First-principles data

| Formula | Symmetry | System | Functional | Remark | Result |
|---|---|---|---|---|---|
| complex formed between MoBr4 and SiCl3 prior to the gas-phase abstraction yielding MoBr3 and SiBrCl3 | - | spin quartet | ωB97X-D3(BJ) | - | entropy at 298 K and 1 bar relative to the separated reactants -179.6 J/(mol K); Mo-Si distance (additional bond between the two reactants) 2.74 Å; Mo-Si Mayer bond order (additional bond between the two reactants) 0.44; total Hirshfeld charge on the first reactant's atoms -0.01 e; net spin population on the first reactant's atoms 2.50 |
| reaction Si3H8* + I* → SiH3SiH2SiH2* + HI* on Mo/Si-terminated tetragonal MoSi2(110) | - | - | rev-vdW-DF2 | - | Si-H distance in the transition state (breaking bond) 2.44 Å; H-I distance in the transition state (forming bond) 1.68 Å; magnitude of the transition state's imaginary frequency (rigid slab) 101 cm-1; net Bader charge on the adsorbate in the transition state -0.68 e; zero-point correction to the forward barrier -0.10 eV |
| antimony in place of an ruthenium atom in amorphous Ru70Ta30 | - | site-averaged | r2SCAN | a learned potential made the glass | Bader charge of Sb 0.00 e; Bader volume of Sb 17.4 Å³; magnetic moment of Sb 0 μB; distance from Sb to its nearest atom 2.57 Å |
| amorphous In-Ga-Zn oxide (In:Ga:Zn = 2:1:3) | - | In atom (neighbours O at 2.09, 2.12, 2.18, 2.19 and 2.31 Å; H at 2.06 Å; nearest metal Zn at 3.12 Å; 2.06 Å from the defect) at an O vacancy holding one H (charge 0; as H on metal; the missing O was bonded to 1 In and 2 Zn; nearest metals Zn at 1.9 Å, In at 2.2 Å, Zn at 2.2 Å, In at 2.8 Å and Zn at 3.1 Å) | HSE06 on r²SCAN geometries | not checked against measurements; a learned potential made the glass; it may ionize in a larger cell; this method's Ga and In couplings were 30 to 70% too small in two measured radicals; the isotropic part lacks core polarization; this form is never the stable one in HSE06 | isotropic ¹¹⁵In hyperfine coupling 81.4 MHz; principal ¹¹⁵In hyperfine value (smallest in size) 74.2 MHz; principal ¹¹⁵In hyperfine value (middle in size) 74.8 MHz; principal ¹¹⁵In hyperfine value (largest in size) 95.1 MHz |
| α-quartz SiO2 | #154 | interstitial sodium next to a nitrogen substitutional on oxygen (Na(i)–N(O)), charge +1, spin 1/2, about C1 symmetry, nucleus: O with 2 Si at 1.60 to 1.61 Å, 2.69 Å from the atom with the most spin | HSE06 | - | isotropic ¹⁷O hyperfine coupling a -2.63 MHz; axial ¹⁷O hyperfine coupling b (A∥ = a + 2b) -3.81 MHz; quadrupole coupling eQVzz/h of ¹⁷O -5.32 MHz; field-gradient asymmetry η 0.15; net spin on the atom (in its Voronoi cell) 0.019 electrons; net p spin on the atom (in its PAW sphere) 0.017 electrons |
| an extra O atom in amorphous Ru50Ti50 | - | mean over cells, no tunneling | r²SCAN + harmonic transition-state theory | not checked against measurements; for H in metallic glasses such barriers are mostly above the measured ones; a learned potential made the glass; may be off by several orders of magnitude | log10 of the diffusivity in m²/s (25 °C) -38.4; log10 of the diffusivity in m²/s (100 °C) -32.0; log10 of the diffusivity in m²/s (400 °C) -20.7 |
| HfO2 | Pca21 | La on Hf's site next to N on O's site, charge +2, at a 3-fold site of O, C1 symmetry, local vibrational mode: the only one, mainly a stretch of O-N | HSE06 at r²SCAN's lattice | its lab check passed, but had no case like this | harmonic wavenumber 996 cm-1 |
| amorphous Ga-Zn-O with Ga:Zn = 1:1 | - | O atom (bonded to 2 Ga and 1 Zn; 2.90 Å from the defect) at an O vacancy holding one H (charge +1; as H on metal; the missing O was bonded to 2 Ga and 1 Zn; nearest metals Ga at 1.8 Å, Ga at 2.7 Å, Zn at 3.0 Å, Zn at 3.5 Å and Ga at 3.6 Å) | HSE06 on r²SCAN geometries | such values missed their lab check; a learned potential made the glass | quadrupole coupling C_Q of ¹⁷O 5.75 MHz |
| InGaZnO4 | #10 | oxygen interstitial next to a hafnium substitutional on indium (O(i)–Hf(In)), cation-ordered structure, In site coordinated by 6 O, average distance 2.19 Å, total magnetic moment 1 μB for q = +2 and 0 μB for q = +1 | HISS | - | mass-weighted displacement ΔQ between the charge states (+2/+1) 3.66 amu^½ Å; largest displacement of an atom between the charge states (+2/+1) 0.19 Å |
| the reaction Ni(tmeda)Cl2* + B* → Ni(tmeda)Cl* + BCl* on Ni(111) | - | tmeda: tetramethylethylenediamine | r²SCAN+rVV10//rev-vdW-DF2 | this method puts whole depositions too far uphill | reaction energy (each species adsorbed separately) -1.27 eV |
| rock-salt PbSe | #225 | interstitial chlorine (Cl(i)) | DD-RSH-CAM | a lower state may be missing; the guest may have taken a host atom's site; this method missed its lab check | highest stable charge 1 e |
| Ge | Fd-3m | N on Ge's site at the 30° Shockley partial, Burgers vector 1/6⟨112⟩, line along ⟨110⟩, glide plane (111), core structure: glide set, with its core atoms paired along the line, one defect per 16.1 Å of line | r2SCAN | this method missed its lab check in Si; the core shifts or is rebuilt, so it depends on the defects' spacing | binding energy to the dislocation (positive if they attract, charge -1) 1.18 eV; binding energy to the dislocation (positive if they attract, charge +1) 0.90 eV; binding energy to the dislocation (positive if they attract, charge 0) 1.05 eV |